First-principles data

An O atom (bonded to 2 Ga and 1 Zn; 3.22 Å from the defect) at interstitial H (charge -1; as H on metal; nearest metals In at 1.8 Å, In at 2.3 Å, Ga at 3.2 Å, Zn at 3.5 Å and Ga at 3.5 Å) in amorphous InGaZnO4 of low density (5.53 g/cm³) was studied in LAK on r2SCAN geometries (remark: such values missed their lab check; a learned potential made the glass; usually not the lowest form at this charge), where its ¹⁷O C_Q equals 4.89 MHz.
An O atom (bonded to 1 In and 2 Ga; 3.66 Å from the defect) at interstitial H (charge +1; as a hydroxyl; nearest metals In at 2.6 Å, In at 2.7 Å, Ga at 2.8 Å, In at 2.8 Å and Ga at 2.9 Å) in amorphous ternary oxide containing indium and gallium in a mole ratio of 1 to 1 was studied in r²SCAN (remark: such values missed their lab check; a learned potential made the glass), where its ¹⁷O C_Q equals 5.85 MHz and its asymmetry parameter η of the electric field gradient tensor equals 0.25.
Within LAK on r2SCAN geometries, an O atom (bonded to 1 In, 1 Ga and 1 Zn; 3.56 Å from the defect) at interstitial H (charge +1; as a hydroxyl; nearest metals Zn at 2.3 Å, Ga at 2.4 Å, Zn at 2.7 Å, In at 2.8 Å and Ga at 2.9 Å) in amorphous In-Ga-Zn oxide (In:Ga:Zn = 3:1:2) (remark: such values missed their lab check; a learned potential made the glass) is found to have a ¹⁷O C_Q of -4.10 MHz.
An O atom (bonded to 2 In and 1 Ga at 1.82 to 2.15 Å) in amorphous In-Ga-Zn oxide (In:Ga:Zn = 1:3:2) (defect-free, quenched sample 7) was studied in r2SCAN with semicore states (remark: such values missed their lab check; a learned potential made the glass), where its ¹⁷O C_Q equals 4.72 MHz.